First-principles data

Within MS1, Be substituting for In in Ti2InN (space group P63/mmc) (1 in 8) is found to have a mean density of states in a window of roughly ±0.4 eV centred on E_F of 0.467 states/eV per atom.